Computed values

[r2SCAN+rVV10 on rescaled PBEsol geometries] Co [P6₃/mmc], brittle cleavage along a (0001) sheet of Sb solutes occupying Co lattice sites, Sb areal density 4.78 nm⁻², i.e. 1 per 4 in-plane primitive cells, uncharged cell, interlayer spacing 1.98 Å at the cut (remark: the same calculation in PBEsol missed its lab check): segregation energy per Sb atom from the bulk to the relaxed fracture surface (negative for an embrittler) = -2.57 eV, relative change in relaxed cleavage energy compared with the pristine crystal = -38.4 %